Simulation summary

Within PBEsol ΔSCF on r2SCAN+rVV10 geometries, a surface Mo atom (bonded to O and 10 Mo, and to C of the adsorbate; 1.1 Å below the adsorbate-free surface's top heavy atom; one of 2 alike) beside reacted AlMe3 (split into C2H6Al (on O) and CH3 (on Mo)) on p(2×1)-O/Mo(110) (0.5 ML, threefold hollow) (at a coverage of 0.89/nm²) (remark: its lab check passed, but had no case like this; other products may be lower) is found to have a core-level Mo 3d5/2 binding energy (from the Fermi level, calibrated to one measured line) of 228.11 eV and a core-level Mo 3d5/2 binding-energy shift (relative to the substrate's own line) of 0.21 eV.
a free-standing (010) film of 6 cation layers cut from polar orthorhombic (Pca21) ZrO2 (polar axis c, with 1 HCl taken up on each face per 27 Å² cell) was studied in one-shot HSE06 on r2SCAN+rVV10 orbitals and geometries (remark: not checked against measurements; sensitive to the arrangement of H; the k-mesh can miss a band edge), where its electron affinity (from the bulk band edge, mean of both faces) equals 3.41 eV.
Within RPBE ΔSCF on r2SCAN+rVV10 geometries, an N atom (in H3NSi3; bonded to 3 Si, and to Rh of the surface) of reacted trisilylamine (split into H3NSi3 (on Rh) and 6 × H (on Rh)) on bare Rh(111) (coverage 1.01 per nm²) (remark: its lab check passed, but had no case like this; other products may be lower) is found to have a core-level N 1s binding energy (from the Fermi level, calibrated to one measured line) of 397.08 eV.
Within PBEsol, B on In's site in ZnInGaO4 in R3m (ordered model, neutral, B relaxed off the site, like an interstitial beside a vacancy) (remark: its small supercell probably lowers the symmetry) is found to have an on-site force constant of B (softest direction) of 14.0 eV/Å², an on-site force constant of B (intermediate direction) of 35.1 eV/Å² and an on-site force constant of B (stiffest direction) of 35.2 eV/Å².
polar orthorhombic (Pca21) HfO2 with La on 3.12% of the cation sites and Ta on 3.12% of the cation sites (stress-free, one quasi-random Hf30LaTaO64 cell, uniform polarization reversal through the tetragonal structure) was studied in PBEsol (remark: not checked against measurements), where its switching barrier equals 70.8 meV per formula unit, its energy of the reversed state relative to the start, with the dopants left in place equals -3.4 meV per formula unit and its spontaneous polarization (half the charge switched along c) equals 53.4 μC/cm².
Within harmonic transition-state theory on r2SCAN+rVV10//rev-vdW-DF2, Al(N(CH₃)₂)3* + TiCl₄* → Al(N(CH₃)₂)3Cl* + TiCl₃* on the Al-terminated Al₃Ti(110) surface (remark: the same calculation in rev-vdW-DF2 missed its lab check on barriers) is found to have a log10 of the forward rate constant in s⁻¹ (200 °C, per site at unit coverages) of -1.5, a log10 of the forward rate constant in s⁻¹ (300 °C, per site at unit coverages) of 1.1 and a log10 of the forward rate constant in s⁻¹ (400 °C, per site at unit coverages) of 3.0.
Ag on the Ga site (AgGa) in GaAs was studied in r²SCAN, where its Bader charge of the Ag atom (defect charge -1) equals 0.06 e and its Bader charge of the Ag atom (defect charge -2) equals 0.03 e.
monoclinic HfO₂, space group P21/c, with Al on 3.12% and V on 3.12% of cation sites (zero stress, one Hf₃₀AlVO₆₄ special quasirandom structure (SQS)) was studied in HSE06 (remark: not checked against measurements), where its mean optical permittivity equals 4.31.
Within PBEsol, tetragonal ZrO₂:Lu,Nb (P42/nmc, 3.12% Lu and 3.12% Nb relative to all cations) (zero stress, one Zr₃₀LuNbO₆₄ special quasirandom structure (SQS)) (remark: the same calculation in r2SCAN+rVV10 missed its lab check) is found to have a mean static permittivity (at fixed strain) of 51.7, a lowest principal static permittivity (at fixed strain) of 20.2, a middle principal static permittivity (at fixed strain) of 65.2 and a highest principal static permittivity (at fixed strain) of 69.7.
Al at the Ru(0001)/bcc Ta(110) coincidence interface (solute coverage 1 atom per 0.76 nm², 6:5 coincidence cell, 19.5° rotation, Ta strained 0.2% and -1.8%) was studied in RPBE (remark: the same calculation in r2SCAN missed its lab check; an idealized interface, with no sites tried inside the Ta; the conductor would break within itself first), where its Rice-Wang change in the work of separation per solute atom (negative if embrittling) (solute on the Ru fracture surface) equals -0.65 eV.
The reaction Ru(dmpd)2 → C14H21Ru* + H* (by C-H scission; Ru(dmpd)2 = bis(2,4-dimethylpentadienyl)ruthenium) at a full inhibitor layer of (dimethylamino)trimethylsilane (bound by SiMe3(NMe2) → SiC5H14N* + ½ H2; 1.9 per nm²) on bare Ru(0001) surface (in-plane cell area 1.57 nm²) was studied in r2SCAN+rVV10 (remark: an unconfirmed saddle; the inhibitors move aside, over an unknown barrier), where its Bader charge of the reacting C atom at the transition state equals -0.33 e and its Bader charge of the reacting H atom at the transition state equals -0.04 e.
Vacancy-mediated migration of W in TiSi₂ in Fddd (replacing titanium, paired with a vacancy on the Ti sublattice, a shortest and c longest axis, rich limits from elemental solids or vacancy formation energy falling to zero, secondary compounds ignored) was studied in PBEsol on r2SCAN geometries (remark: the same calculation in r2SCAN missed its lab check; diffusion in real samples may be far faster), where its activation energy of diffusion with equilibrium vacancies (Ti-rich) equals 9.58 eV and its activation energy of diffusion with equilibrium vacancies (Si-rich) equals 7.57 eV.